Simulation summary

amorphous InGaZnO4 with a low mass density of 4.75 g cm⁻³, O atom (bonded to 3 In; 3.12 Å from the defect) at an O vacancy holding two H (charge 0; as two H on metals; the missing O was bonded to 2 In, 1 Ga and 1 Zn; nearest metals Zn at 2.0 Å, Ga at 2.4 Å, In at 2.5 Å, In at 2.5 Å and Ga at 3.3 Å) by HSE06 on r²SCAN geometries (remark: such values missed their lab check; a learned potential made the glass) => nuclear quadrupole coupling constant C_Q of ¹⁷O 5.37 MHz
amorphous phase of In-Ga-Zn-O with 2:1:3 cation stoichiometry, O atom (bonded to 2 In and 1 Zn; 2.67 Å from the defect) at interstitial H (charge -1; as a hydroxyl; nearest metals In at 2.5 Å, Zn at 2.7 Å, In at 2.8 Å, In at 2.8 Å and In at 3.1 Å) by r2SCAN (remark: such values missed their lab check; a learned potential made the glass; it may ionize in a larger cell; metals trap two of the electrons, and in HSE06 such forms are almost never as stable as charge +1; includes a lasting rearrangement of the glass) => nuclear quadrupole coupling constant C_Q of ¹⁷O 5.31 MHz, electric field gradient asymmetry parameter 0.73
amorphous phase of In-Ga-Zn-O with 4:2:3 cation stoichiometry, O atom (bonded to 1 In, 1 Ga and 2 Zn; 3.47 Å from the defect) at interstitial H (charge -1; as a hydroxyl; nearest metals Zn at 2.3 Å, Zn at 2.3 Å, Zn at 2.5 Å, In at 2.7 Å and In at 3.1 Å) by r2SCAN (remark: such values missed their lab check; a learned potential made the glass; it may ionize in a larger cell; metals trap two of the electrons, and in HSE06 such forms are almost never as stable as charge +1) => nuclear quadrupole coupling constant C_Q of ¹⁷O -2.77 MHz, electric field gradient asymmetry parameter 0.86
a-In2O3, O atom (bonded to 3 In at 2.10 to 2.13 Å), quenched sample no. 4, free of defects by r2SCAN (remark: such values missed their lab check; a learned potential made the glass) => nuclear quadrupole coupling constant C_Q of ¹⁷O 4.82 MHz, electric field gradient asymmetry parameter 0.15
amorphous phase of In-Ga-Zn-O with 1:2:1 cation stoichiometry, O atom (bonded to 3 Ga; to 1 In and 2 Ga without the defect; 4.00 Å from the defect) at an O vacancy holding one H (charge +1; as H on metal; the missing O was bonded to 3 In and 1 Ga; nearest metals In at 1.9 Å, In at 2.5 Å, In at 2.6 Å, Ga at 2.7 Å and Zn at 3.0 Å) by r2SCAN (remark: such values missed their lab check; a learned potential made the glass; includes a lasting rearrangement of the glass) => nuclear quadrupole coupling constant C_Q of ¹⁷O 5.09 MHz, electric field gradient asymmetry parameter 0.61
amorphous phase of In-Ga-Zn-O with 1:3:2 cation stoichiometry, O atom (bonded to 2 Ga and 1 Zn; 3.53 Å from the defect) at interstitial H (charge +1; as a hydroxyl; nearest metals Ga at 2.4 Å, In at 2.7 Å, In at 2.7 Å, Ga at 3.0 Å and Zn at 3.3 Å) by r2SCAN (remark: such values missed their lab check; a learned potential made the glass) => nuclear quadrupole coupling constant C_Q of ¹⁷O 5.79 MHz, electric field gradient asymmetry parameter 0.68
amorphous In-Ga-O with In:Ga = 1:1, O atom (bonded to 3 Ga; 3.23 Å from the defect) at an O vacancy holding one H (charge +1; as H on metal; the missing O was bonded to 2 In and 2 Ga; nearest metals In at 2.2 Å, Ga at 2.4 Å, Ga at 2.4 Å, In at 2.8 Å and Ga at 3.4 Å) by r2SCAN (remark: such values missed their lab check; a learned potential made the glass) => nuclear quadrupole coupling constant C_Q of ¹⁷O 5.16 MHz, electric field gradient asymmetry parameter 0.40
amorphous phase of In-Ga-Zn-O with 2:1:1 cation stoichiometry, O atom (bonded to 2 In and 2 Zn; 2.50 Å from the defect) at an O vacancy holding one H (charge +1; as H on metal; the missing O was bonded to 1 In, 1 Ga and 2 Zn; nearest metals In at 1.9 Å, Zn at 2.0 Å, Zn at 2.1 Å, Ga at 2.2 Å and Ga at 3.6 Å) by HSE06 on r²SCAN geometries (remark: such values missed their lab check; a learned potential made the glass) => nuclear quadrupole coupling constant C_Q of ¹⁷O 3.83 MHz
amorphous In-Ga-Zn oxide (In:Ga:Zn = 2:2:1), O atom (bonded to 1 In, 1 Ga and 2 Zn at 1.91 to 2.16 Å), defect-free, quenched sample 6 by HSE06 on r²SCAN geometries (remark: such values missed their lab check; a learned potential made the glass) => nuclear quadrupole coupling constant C_Q of ¹⁷O 2.02 MHz
amorphous In-Ga oxide (In:Ga = 1:5), O atom (bonded to 3 Ga; 3.00 Å from the defect) at an O vacancy holding one H (charge +1; as H on metal; the missing O was bonded to 3 Ga; nearest metals Ga at 2.0 Å, Ga at 2.2 Å, Ga at 2.7 Å, Ga at 3.0 Å and Ga at 3.3 Å) by r2SCAN (remark: such values missed their lab check; a learned potential made the glass; includes a lasting rearrangement of the glass) => nuclear quadrupole coupling constant C_Q of ¹⁷O 5.48 MHz, electric field gradient asymmetry parameter 0.14
amorphous phase of In-Ga-Zn-O with 1:3:6 cation stoichiometry, O atom (bonded to 4 Zn at 1.88 to 2.00 Å), quenched sample no. 4, free of defects by r2SCAN (remark: such values missed their lab check; a learned potential made the glass) => nuclear quadrupole coupling constant C_Q of ¹⁷O -2.26 MHz, electric field gradient asymmetry parameter 0.15
amorphous In-Ga-Zn oxide (In:Ga:Zn = 5:1:3), O atom (bonded to 1 In, 1 Ga and 2 Zn; to 1 Ga and 2 Zn without the defect; 2.88 Å from the defect) at an O vacancy holding two H (charge 0; as two H on metals; the missing O was bonded to 2 In and 1 Zn; nearest metals In at 2.1 Å, In at 2.1 Å, Zn at 2.2 Å, In at 3.2 Å and Zn at 3.2 Å) by LAK on r²SCAN geometries (remark: such values missed their lab check; a learned potential made the glass; the sign means little, as η is near 1) => nuclear quadrupole coupling constant C_Q of ¹⁷O -2.35 MHz
amorphous Ga-Zn-O with Ga:Zn = 1:1, O atom (bonded to 2 Ga and 1 Zn; 2.73 Å from the defect) (the higher in coupling of 2 such) at an O vacancy holding two H (charge 0; as two H on metals; the missing O was bonded to 2 Ga and 2 Zn; nearest metals Ga at 1.9 Å, Zn at 2.3 Å, Zn at 2.7 Å, Zn at 3.0 Å and Ga at 3.0 Å) by r2SCAN (remark: such values missed their lab check; a learned potential made the glass) => nuclear quadrupole coupling constant C_Q of ¹⁷O 6.22 MHz, electric field gradient asymmetry parameter 0.53
amorphous phase of In-Ga-Zn-O with 3:1:2 cation stoichiometry, O atom (bonded to 1 Ga and 2 Zn at 1.84 to 2.02 Å), quenched sample no. 3, free of defects by HSE06 on r²SCAN geometries (remark: such values missed their lab check; a learned potential made the glass) => nuclear quadrupole coupling constant C_Q of ¹⁷O -4.57 MHz
amorphous In-Zn-O with In:Zn = 1:3, O atom (bonded to 1 In and 3 Zn; 3.35 Å from the defect) at an O vacancy (charge 0; the missing O was bonded to 1 In and 3 Zn; nearest metals Zn at 1.6 Å, Zn at 1.8 Å, In at 1.9 Å, Zn at 3.1 Å and Zn at 3.2 Å) by LAK on r²SCAN geometries (remark: such values missed their lab check; a learned potential made the glass; it may ionize in a larger cell) => nuclear quadrupole coupling constant C_Q of ¹⁷O 1.41 MHz
amorphous In-Zn-O with In:Zn = 1:2, O atom (bonded to 3 In and 1 Zn; 3.22 Å from the defect) at an O vacancy (charge 0; the missing O was bonded to 3 In and 1 Zn; nearest metals In at 1.2 Å, Zn at 2.1 Å, In at 2.3 Å, In at 3.1 Å and In at 3.2 Å) by LAK on r²SCAN geometries (remark: such values missed their lab check; a learned potential made the glass; the structure isn't a minimum in HSE06; the sign means little, as η is near 1) => nuclear quadrupole coupling constant C_Q of ¹⁷O -1.29 MHz